Simulation summary

Within GFN1-xTB (tight binding), WMoS₂Se₂ (P6̄m2, hexagonal) ((0001) plane strained biaxially by -3%) (remark: doubtful: it relaxed to a cell whose proportions differ from the given one's by over 8%) is found to have a strain energy Es of 21.11 meV atom⁻¹ and an avg. in-plane stress (+ = tension) of -6.550 GPa.
NiCO3 (R-3c) (+2% uniaxial strain along [11-20], other dimensions held) was studied in PET-OMat-S (machine-learned potential), where its strain energy Es equals 3.181 meV atom⁻¹ and its σ_uniaxial (tensile > 0) equals 5.224 GPa.
Cd₂HgS₂Se (P3m1, trigonal) (+1.6% (0001) biaxial strain, out-of-plane dimension fixed) was studied in PET-OMAD-S (machine-learned potential), where its strain energy Es equals 5.073 meV atom⁻¹ and its avg. in-plane stress (+ = tension) equals 1.904 GPa.
TiTaCo₆ (P4/mmm, tetragonal) (under +3.38% shear between [110] and [001]) was studied in EAM (force field), where its strain energy Es equals 4.414 meV atom⁻¹ and its shearing stress equals 3.351 GPa.
Within PET-MAD-S 1.6 (machine-learned potential), ZrMoN₂ (R3̄m, rhombohedral) ((0001) plane strained biaxially by +1.5%) is found to have a strain energy Es of 5.364 meV atom⁻¹ and an avg. in-plane stress (+ = tension) of 5.256 GPa.
Within rSCAN, K₂PdC₂ (P3̄m1, trigonal) (uniaxially strained by +1.2% along [0001]) is found to have a strain energy Es of 2.305 meV atom⁻¹ and a σ_uniaxial (tensile > 0) of 2.889 GPa.
dicopper tin trisulfide (Cu₂SnS₃) (Cc, monoclinic) (uniaxially strained by -2.4% along [010]) was studied in LDA, where its strain energy Es equals 3.027 meV atom⁻¹ and its σ_uniaxial (tensile > 0) equals -2.084 GPa.
Within GGA-PBE, half-Heusler NbCoSn ((001) plane strained biaxially by +1.5%) is found to have a strain energy Es of 7.651 meV atom⁻¹ and an avg. in-plane stress (+ = tension) of 4.612 GPa.
Within MEAM (force field), Co₃Fe (C2/m, monoclinic) ((001) plane strained biaxially by -1.2%) is found to have a strain energy Es of 2.756 meV atom⁻¹ and an avg. in-plane stress (+ = tension) of -3.244 GPa.
Within GGA-PBE, Pb2SbBr (P3m1) (+0.75% biaxial strain in the (0001) plane) is found to have a strain energy Es of 0.412 meV atom⁻¹ and an avg. in-plane stress (+ = tension) of 0.236 GPa.
Within SevenNet-0 (machine-learned potential), BaPbZr₂O₆ (Pmm2, orthorhombic) ((001) plane strained biaxially by -1.5%) is found to have a strain energy Es of 5.062 meV atom⁻¹ and an avg. in-plane stress (+ = tension) of -3.447 GPa.
Si2GeSn (P-4m2) (+0.8% uniaxial strain along [110]) was studied in GGA-PBE, where its strain energy Es equals 0.384 meV atom⁻¹ and its σ_uniaxial (tensile > 0) equals 0.666 GPa.
Within MACE-MPA-0 (machine-learned potential), lead nickel tungstate (Pb₂NiWO₆) (Fm3̄m, cubic) (ε = +2% along [001], all other strain components zero) is found to have a strain energy Es of 3.361 meV atom⁻¹ and a σ_uniaxial (tensile > 0) of 3.973 GPa.
Within r²SCAN, SnGeO₄ (P2/c, monoclinic) ((100) plane strained biaxially by -2.4%) is found to have a strain energy Es of 13.68 meV atom⁻¹ and an avg. in-plane stress (+ = tension) of -8.948 GPa.
Ti₂N₂O (Cmc2₁, orthorhombic) (uniaxially strained by +1% along [100]) was studied in GGA-PBEsol, where its strain energy Es equals 0.526 meV atom⁻¹ and its σ_uniaxial (tensile > 0) equals 1.077 GPa.
TaNbO₅ (P2₁/m, monoclinic) ((001) plane strained biaxially by +3%) was studied in GGA-PBE, where its strain energy Es equals 32.77 meV atom⁻¹ and its avg. in-plane stress (+ = tension) equals 12.33 GPa.
InGaSeTe (R3m, rhombohedral) ((0001) plane strained biaxially by -3%) was studied in SevenNet-0+D3(BJ) (machine-learned potential), where its strain energy Es equals 8.481 meV atom⁻¹ and its avg. in-plane stress (+ = tension) equals -1.567 GPa.
SrCo2O3 (Cmmm) (-0.8% biaxial strain in the (010) plane) was studied in CHGNet 0.3.0 (machine-learned potential) (remark: doubtful: it relaxed to a cell whose proportions differ from the given one's by over 8%), where its strain energy Es equals 0.309 meV atom⁻¹ and its avg. in-plane stress (+ = tension) equals -0.454 GPa.
1T-hafnium diselenide (P3̄m1, trigonal) ((0001) plane strained biaxially by -1.5%) was studied in CHGNet 0.3.0+D3(BJ) (machine-learned potential), where its strain energy Es equals 2.197 meV atom⁻¹ and its avg. in-plane stress (+ = tension) equals -0.941 GPa.
Within GGA-PBEsol, Au4CuAgSn6 (P3m1) (+1.5% uniaxial strain along [0001]) (remark: doubtful) is found to have a strain energy Es of 2.052 meV atom⁻¹.
Zr2TiNiSi4 (Pm) (-3% biaxial strain in the (100) plane) was studied in MACE-MPA-0 (machine-learned potential), where its strain energy Es equals 19.93 meV atom⁻¹ and its avg. in-plane stress (+ = tension) equals -7.602 GPa.
Within PET-MAD-S 1.6 (machine-learned potential), Si2N2O (Cmc21) (-1.5% biaxial strain in the (001) plane) is found to have a strain energy Es of 5.246 meV atom⁻¹ and an avg. in-plane stress (+ = tension) of -4.647 GPa.
Li₇Mg (P6̄m2, hexagonal) (+2.4% (0001) biaxial strain, out-of-plane dimension fixed) was studied in MACE-MPA-0 (machine-learned potential), where its strain energy Es equals 2.518 meV atom⁻¹ and its avg. in-plane stress (+ = tension) equals 0.815 GPa.
SrPbZr₂O₆ (Pmm2, orthorhombic) (uniaxially strained by +0.5% along [010]) was studied in SevenNet-l3i5 (machine-learned potential), where its strain energy Es equals 0.222 meV atom⁻¹ and its σ_uniaxial (tensile > 0) equals 0.926 GPa.